{"compound": "Ba5Er2Al2ZrO13", "space_group": "P63/mmc, #194", "system": "(0001) slab, BaO-terminated, with Al beneath, from the bulk band edges", "method": "r2SCAN meta-GGA", "remark": "4f levels left out", "ionization energy [eV]": 5.21}
{"compound": "m-ZrO2", "system": "C-for-O substitution neighboring F at an interstitial site", "method": "HSE06 hybrid DFT", "remark": "C_O–F_i(0) can rearrange into a lower defect; the host may rearrange around C_O–F_i(0); C_O–F_i can rearrange into a lower defect", "metastable transition level above valence band (+1/0) [eV]": 2.79, "metastable transition level below conduction band (+1/0) [eV]": 2.41}
{"compound": "Er5Mg24", "space_group": "I-43m, #217", "system": "(110) slab, terminated by 2 Mg, with ErMg2 beneath", "method": "r2SCAN meta-GGA", "surface energy [J/m2]": 0.86}
{"compound": "ZnP4", "space_group": "P41212, #92", "system": "missing P atom, site 8b at 0.01 0.9 0.13, in the growth that favours it most", "method": "r²SCAN with HSE06 band edges", "remark": "further charges may be stable", "formation energy with Fermi level at valence band top (charge +1) [eV]": 0.19, "formation energy with Fermi level at valence band top (charge -1) [eV]": 1.79}